Calculated properties

RPBE on r2SCAN geometries run on Zr (zirconium) (P6₃/mmc), Pb replacing Zr at the I2 fault, (0001) plane, (remark: not checked against measurements) finished: segregation energy (on the site nearest the fault plane, negative if bound) = -0.331 eV
PBEsol on r2SCAN geometries run on InAs (indium arsenide) (F4̄3m), Ge_As at the (111) CTB, rotational twin, defect charge q = -1 (remark: not checked against measurements) finished: segregation energy (on the site nearest the fault plane, negative if bound, from the side of the polar fault on which the guest's energy is lower) = 0.021 eV, segregation energy (on the lowest site near the fault, negative if bound, from the side of the polar fault on which the guest's energy is lower) = 0.008 eV
PBEsol on r2SCAN geometries run on Cu (Fm-3m), Cd on Cu's site at the intrinsic stacking fault on (111) (remark: not checked against measurements) finished: segregation energy (on the site nearest the fault plane, negative if bound) = -0.042 eV
r2SCAN run on Ru (ruthenium) (P6₃/mmc), substitutional Sn on the Ru site at the maximum of the generalized stacking fault energy (GSFE) curve for 1/3[11̄00] slip on the (0001) plane (remark: not checked against measurements; the reference site may not be converged) finished: segregation energy (on the site nearest the fault plane, negative if bound) = -0.815 eV, change in the fault energy per 1% of sites (estimated for a dilute random solution) = -34.7 mJ/m²